Crystal; System; Theory; Remark; Core-level Al 2p3/2 binding energy (from the vacuum level of the adsorbate-free surface, calibrated to one measured line) [eV]
pristine (0001) facet of α-phase Al₂O₃; "surface Al atom (bonded to 3 O, and to Cl of the adsorbate; 0.3 Å above the adsorbate-free surface's top heavy atom) beside intact adsorbed SiMe3Cl, surface coverage 0.73 nm⁻²"; r2SCAN ΔSCF on r2SCAN+rVV10 geometries; "its lab check passed, but had no case like this; its calibration, in a metal, may not carry over; at best metastable, as a reacted form is lower"; 78.66